Computed values

[DFT (PBEsol)] CaYPd2Sn2 (space group P-3m1): bulk modulus = 63 GPa
[DFT (r2SCAN)] ZrCo2As2 (space group P-3m1): energy of formation = -0.56 eV per atom
[DFT (r2SCAN)] Cu5Sn (space group Cmmm) (remark: doubtful: it includes the strain energy of another functional's geometry): energy of formation = 0.05 eV per atom
[WC] FeCo3Al2 (space group P4/mmm) (remark: doubtful): spin polarisation near the Fermi level = 29.87 %
[hybrid DFT (HSE06)] GaAs (space group Cmcm): calculated band gap = 0.00 eV [lab value: GaAs (phase not stated): band gap = 1.43 eV (near room temperature)]
[HISS] ludlockite PbFe4As10O22, biaxial ε_∥ = +1%, (001) plane (remark: not the ground state): calculated band gap = 3.15 eV
[DFT (PBEsol)] K3AlF6 (space group R-3): volume = 15.5 Å³ per atom
[SevenNet-l3i5 (machine-learned potential)] SrCaIrGaO6 (space group Cm): volume = 12.0 Å³ per atom
[PET-OMAD-S (machine-learned potential)] Sr2SnBi2 (space group Immm): shear modulus (Hill average) = 18.73 GPa, Young's modulus (Hill average) = 47.69 GPa, Poisson's ratio (Hill average) = 0.273, longitudinal speed of sound in a polycrystal = 2.920 km/s, transverse speed of sound in a polycrystal = 1.631 km/s, elastic Debye temperature = 167.5 K
[EAM (force field)] CoCuAl2 (space group I4/mmm), +2% uniaxial deformation along [110]: volume = 13.4 Å³ per atom
[PBEsol+U+SOC] DyCuNiGe2 (space group I-4m2): density of states within about 0.2 eV of the Fermi level = 0.398 states/eV per atom, largest spin moment on one atom = 4.900 μB, largest orbital moment on one atom, in size = 2.281 μB
[vdW-DF] ZnAl4As4Se (space group R3m): hole mass (harmonic mean over directions) = 0.323 m_e